First-principles data

Task: estimate the r2SCANh result for monoclinic Mo8Zr3HfO32 (space group C2, #5).
Answer: average volume per atom 12.9 Å3/atom

Task: estimate the r2SCAN+rVV10 result for the (112) monoclinic GaCdAgTe3 surface (space group Cm, #8).
Answer: surface energy per unit area 0.39 J m⁻²

Q: What does r2SCAN give for monoclinic Mo2La2C3 (space group C2/m, #12)?
A: The mass per unit volume is 7.26 g/cc, the ΔE vs. competing phases is 22 meV atom⁻¹, the crystal binding energy relative to isolated atoms is 6.26 eV per atom and the N(EF) is 0.32 per eV per atom.

Task: estimate the r2SCAN+rVV10, for its lowest face result for Nb5Se2S2 (space group C2/m).
Answer: surface energy γ 0.99 J m⁻² and electron work function 3.64 eV

Q: What does r2SCAN give for hexagonal Sn4Ga2Mn6Hf (space group P6/mmm, #191)?
A: The modulus of rigidity is 58 GPa and the E-modulus is 141 GPa.

Task: estimate the r2SCAN result for interstitial Si in Gd2Mo3O12 (space group P-421m) (remark: with one Mo atom pushed out of its site, with the framework broken).
Answer: binding energy of a single interstitial Si atom -0.14 eV

Task: estimate the r2SCAN result for Ga2TiO5 (space group Cmcm).
Answer: modulus of rigidity 72 GPa and E-modulus 193 GPa

Task: estimate the PBEsol against the same mixture relaxed again result for orthorhombic CuAsSe (space group Pnma, #62) (compare: mixture).
Answer: energy above the competing phase assemblage at the GGA-PBEsol level -31 meV atom⁻¹